Calculated properties

[r2SCAN with a full core hole] amorphous InGaZnO4 of low density (4.75 g/cm³), O atom (neighbours Ga at 1.86 Å (which has 4 O), In at 2.09 Å (5 O), In at 2.21 Å (6 O)), defect-free, quenched sample 8, 1 eV broadening, energy scale calibrated to ZnO's measured peak (remark: not checked against measurements; a learned potential made the glass): O K-edge absorption intensity at the top of peak 1 of 2 (as a cross section) = 0.86 Mb, cross section at the 2nd of 2 maxima in the O K-edge NEXAFS = 0.93 Mb
[HSE] cubic Y2O3 (Ia-3), Mn on Y's site, charge -1, spin 5/2, on the Y site with 6 O at a mean 2.28 Å, about S6 symmetry, nucleus: O with 3 Y at 2.22 to 2.29 Å and 1 Mn at 2.30 Å, 2.3 Å from the atom with the most spin, mean of 6 alike: a_iso(¹⁷O) = -5.54 MHz, anisotropic part b of the ¹⁷O hyperfine interaction (A∥ = a_iso + 2b) = -0.85 MHz, ¹⁷O quadrupole coupling constant = -1.62 MHz, EFG asymmetry parameter η = 0.08, spin density integrated over the atom's Voronoi cell = 0.042 electrons, net s-electron spin within the atom's projector augmented-wave sphere = 0.003 electrons
[ωB97M-V/SMD//B3LYP-D4] aqueous-phase Si–N bond scission by F⁻/NH₄⁺ in the SiN_x model cluster Si(NHSiH₃)(OH)₂-NHSiH₃, 3 more waters included explicitly, 1 mol dm⁻³ etchant with its components already associated, proceeds associatively (remark: this method missed its lab check): electronic energy of the pre-reaction complex with respect to the separated reactants = -54.9 kJ/mol, electronic energy ΔE of the first TS (formation of the silicon-fluorine bond) with the isolated reactants as zero = -37.8 kJ/mol, E_el(INT1, adduct) − E_el(separated reactants) = -57.7 kJ/mol, electronic energy of the second transition state (hydrogen transfer) with respect to the isolated reactants = -24.2 kJ/mol, E_elec rel. to isolated reactants (2nd intermediate, adduct) = -53.7 kJ/mol, ΔE(TS3, Si–N cleavage) relative to isolated reactants = -41.6 kJ/mol
[r²SCAN] Te substituting for Cu at the Σ9 (221)[1-10] symmetric tilt grain boundary in fcc Cu, one Te atom per 0.39 nm² of boundary, pulled along its normal at 0 K with the lateral lattice held, 80-site bicrystal 5.1 Å across at its narrowest with boundaries 12 Å apart (remark: not checked against measurements; less sure, as a step didn't converge; a rearranged structure's, as it gave way in part first, so it may depend much on the loading steps; usually a few % past an instability): peak normal stress σ_max in an ab initio tensile test = 10.4 GPa
[optB88-vdW//rev-vdW-DF2] CH₃N(CH₃)CH₂CH₂N(ads) → CH₃N(CH₂)CH₂CH₂N(ads) + H(ads) on CoSi₂(110) with mixed Co/Si termination (remark: not checked against measurements): reaction energy with each species adsorbed separately = 0.20 eV
[one-shot HSE06 on r2SCAN+rVV10 orbitals and geometries] substrate-free ZrO₂ film 6 cation layers thick, cut parallel to the (100) plane of the non-polar Pbcn crystal, planes indexed using lattice constants 5.0, 5.6, 5.2 Å, after adsorption of 1 HF on each face of the 29 Å² cell (remark: not checked against measurements): energy of the uncleaved crystal above the bulk monoclinic phase (space group P21/c) = 108.6 meV per cation
[HSE] an O vacancy near the interface of nitrided SiO2 on the polar faces of 4H-SiC, 0.6 Å into the amorphous SiO2 from interface 2, the C face, (000-1), of 4H-SiC against nitrided SiO2, total charge 0, reaction: Si-C + H2 → Si-H + H-C (remark: one path at one site in one model; not checked against measurements): E_a,rev = 2.53 eV
[r2SCAN+rVV10 on rescaled r2SCAN geometries] Ta₂N (P-31m), C bound to the N vacancy, lowest-energy N site, C coordinated to 6 Ta (remark: not checked against measurements; the lowest interstitial has a host atom off its site, which may take a high barrier to reach; in the undisturbed crystal it would dissolve less, bind to vacancies more strongly and perhaps move faster): interstitial C–vacancy binding energy without zero-point correction (positive = attractive) = 2.25 eV, E_b(C–vacancy) for interstitial C (positive = bound, incl. r²SCAN ZPE) = 2.25 eV
[transition-state theory on r2SCAN+rVV10] F-covered Si(111), reaction H(g) + F* → HF(g) (abstraction by a radical) at a surface Si atom, 1.15 nm² cell (remark: this method missed its lab check on barriers): log10 of the number of barrier crossings per second per free site from the gas at 1 Torr, 400 °C = 0.9, log10 of the number of barrier crossings per second per free site from the gas at 1 Torr, 600 °C = 2.4, log10 of the number of barrier crossings per second per free site from the gas at 1 Torr, 800 °C = 3.3, log10 of the number of barrier crossings per second per free site from the gas at 1 Torr, 1000 °C = 4.0
[ωB97M-V/C-PCM//B3LYP-D4] the aqueous oxidation of the Si-H bond of Si(SiH3)3-H (a cluster model of silicon) by Cl2, 3 further explicit waters, etchant at 1 mol/L (remark: this method missed its lab check): G(reactant complex) − G(separated reactants) at 25 °C = 35.7 kJ/mol, G(product complex) − G(separated reactants) at 25 °C = -276.1 kJ/mol
[RPBE-D3//r2SCAN+rVV10] ClF3 adsorbed on fluorinated anatase TiO2(101), with 5.2 terminal F and 5.2 bridging F per nm², coverage 0.86 per nm², intact (remark: not checked against measurements): adsorption energy (negative if bound) = -0.18 eV
[HSE] alpha-GaN, Mn–Sc defect pair (Mn_Ga–Sc_Ga), charge +2, spin 1, about Cs symmetry, nucleus: Ga with 4 N at 1.92 to 2.08 Å, 3.19 Å from the atom with the most spin: ⁶⁹Ga quadrupolar coupling constant C_Q = 35.9 MHz, EFG asymmetry parameter η = 0.03, spin density integrated over the atom's Voronoi cell = 0.007 electrons, net s-electron spin within the atom's projector augmented-wave sphere = 0.003 electrons, net p-electron spin within the atom's projector augmented-wave sphere = 0.005 electrons